DFT results

crystal & case & functional & remark & reaction energy per molecule (from the uncoated surface and the gas, negative if favourable) [eV] & reaction energy per area (from the uncoated surface and the gas, negative if favourable) [eV/nm²] & work function of the uncoated surface [eV] \\
\hline
bare Pt(111) & ordered monolayer of the carboxylic acid C12H24O3 (R-COOH → RCOO* + ½ H2, R = 11-hydroxyundecyl), 5 molecules per nm², 1 per cell & rev-vdW-DF2 & not checked against measurements & -1.16 & -5.8 & 5.98 \\